Relaxed structures from a DFT study of SiI3 adsorbed on Si-terminated Mo5Si3(110)

They can include metastable forms and reference structures, such as a clean host or a free molecule. Learned potentials proposed many of the starting structures, and made any amorphous part.

A slab (I3Mo30Si25), relaxed in rev-vdW-DF2 with the first 21 atoms held:
58
Lattice="10.0396 0 0 -0.743 10.012 0 0 0 22.5" pbc="T T F"
Si 9.141 0.834 6
Si 7.344 2.503 6
Si 5.547 4.172 6
Si 3.75 5.84 6
Si 1.953 7.509 6
Si 0.156 9.178 6
Mo 6.842 0.161 7.01
Mo 1.4 1.508 7.01
Mo 3.248 3.498 7.01
Mo 7.846 4.845 7.01
Mo -0.346 6.835 7.01
Mo 4.251 8.183 7.01
Si 4.121 0.834 7.129
Si 0.527 4.172 7.129
Si 6.973 7.509 7.129
Mo 8.93 2.409 8.058
Mo 5.758 2.597 8.058
Mo 5.335 5.746 8.058
Mo 2.164 5.935 8.058
Mo 1.741 9.083 8.058
Mo 8.61 9.272 8.058
Si 0.778 0.84 9.386
Si 7.46 0.836 9.38
Mo 1.416 3.347 9.428
Si 3.876 4.164 9.38
Si 7.211 4.162 9.376
Mo -0.361 4.995 9.389
Mo 7.859 6.684 9.389
Si 0.287 7.517 9.38
Si 3.631 7.513 9.386
Mo 6.084 8.334 9.427
Mo 5.008 0.008 9.469
Mo 3.231 1.657 9.469
Mo 8.936 2.408 10.733
Mo 5.334 5.752 10.733
Mo 2.174 5.921 10.724
Mo 8.596 9.281 10.724
Mo 5.725 2.561 10.757
Mo 1.769 9.113 10.774
Si 0.441 4.253 11.734
Mo 7.84 4.839 11.712
Mo -0.338 6.843 11.724
Si 7.06 7.429 11.734
Mo 6.876 0.136 11.812
Mo 1.374 1.538 11.831
Mo 3.221 3.53 11.812
Mo 4.284 8.159 11.831
Si 4.106 0.817 11.889
Si 9.141 0.839 12.787
Si 7.336 2.516 12.789
Si 5.562 4.165 12.789
Si 3.755 5.84 12.787
Si 1.942 7.487 12.764
Si 0.134 9.166 12.764
I 2.037 2.815 14.259
I 5.509 8.913 14.259
Si 4.367 1.098 14.365
I 1.99 9.354 15.542
